{"formula": "Mg2SnGe2O8", "sg": "No. 12", "xc": "DFT-PBEsol", "B0 [GPa]": 147}
{"formula": "BePbSn2Te4", "sg": "No. 10", "xc": "PET-OMAD-S (machine-learned potential)", "B0 [GPa]": 48}
{"formula": "NbRuB", "sg": "No. 189", "xc": "DFT-PBEsol", "B0 [GPa]": 297}
{"formula": "Cs2Ca2AsBi", "sg": "P4mm", "xc": "DFT-PBEsol", "B0 [GPa]": 18}
{"formula": "RbLiCdSe2", "sg": "No. 119", "xc": "DFT-PBEsol", "B0 [GPa]": 24}
{"formula": "TiSiO4", "sg": "F-43m", "xc": "rigid-ion Morse (force field)", "B0 [GPa]": 109}
{"formula": "ZrCu2Ge2", "sg": "No. 139", "xc": "DFT-HSE06", "B0 [GPa]": 130}
{"formula": "SrInN", "sg": "No. 129", "xc": "HSE12s", "B0 [GPa]": 66}
{"formula": "SrAg2Zn2", "sg": "No. 139", "xc": "PET-MAD-S 1.6 (machine-learned potential)", "B0 [GPa]": 52}
{"formula": "Y3Ag2AuCu3In3", "sg": "No. 44", "xc": "PET-MAD-S 1.6 (machine-learned potential)", "B0 [GPa]": 77}
{"formula": "TiCu4Al3", "sg": "P4/mmm", "xc": "DFT-PBEsol", "B0 [GPa]": 138}
{"formula": "Ga4AlSb5", "sg": "No. 82", "xc": "HISS", "B0 [GPa]": 59}